Simulation summary

## bixbyite Y2O3, Al dopant on an Y site, q = +1, C1 with pseudo-C2 symmetry
RPBE at r²SCAN's lattice results
mean separation of the defect's aluminum atom from 4 neighbouring oxygen atoms: 1.866 Å

## transition state of the gas-phase abstraction Cu(Me-amd) + NH2 → Cu(CH3NC(CH2)NCH3) + NH3, doublet path; Me-amd: N,N'-dimethylacetamidinate
ωB97X-D3(BJ) results
distance between the C and H atoms of the bond being broken: 1.47 Å
bond order (Mayer) of the C–H bond undergoing cleavage: 0.54
bond-forming N···H distance: 1.37 Å
Mayer bond index for the forming N-H bond: 0.42

## amorphous Ga-Zn oxide (Ga:Zn = 1:5), O atom (of a hydroxyl; neighbours Zn at 2.05 Å (which has 4 O), Zn at 2.13 Å (4 O), Zn at 2.47 Å (5 O); H at 0.965 Å; 0.97 Å from the defect) at interstitial H (charge -1; as a hydroxyl; nearest metals Zn at 2.4 Å, Zn at 2.6 Å, Zn at 2.7 Å, Zn at 2.7 Å and Zn at 2.7 Å)
DFT-r2SCAN results
remark: such values missed their lab check; a learned potential made the glass; metals trap two of the electrons, and in HSE06 such forms are almost never as stable as charge +1; includes a lasting rearrangement of the glass
¹⁷O quadrupole coupling constant (C_Q): -6.94 MHz
EFG asymmetry parameter η: 0.45

## interstitial H near the interface of SiO2 on Si(001) (model 2), 1.3 Å into the Si from interface 1, bonded to 2 Si at charge +1, bonded to 1 Si at charge -1
HISS results
remark: one site in one model; shallow levels aren't counted
q(E_F = E_VBM), Si: 1 e
stable charge state with the Fermi level at the conduction band minimum of Si: -1 e